Simulation summary

AlAs/AlGaAs (Al content 43.75%) heterojunction, pseudomorphic on AlP0.8125Sb0.1875(001) by HSE06 + spin-orbit coupling → electron barrier from the first layer into the second 0.314 eV, hole barrier from the first layer into the second -0.341 eV, calculated first layer's gap 1.88 eV, calculated second layer's gap 1.86 eV